r²SCAN+rVV10 on rescaled PBEsol geometries gives the [-12-10] step on the (10-10) surface of Co (#194) (unreconstructed, one layer high) (remark: not checked against measurements; not resolved from the numerical error) a step interaction parameter A (E_int/L = A/w² for step length L and terrace width w) of -165 meV Å.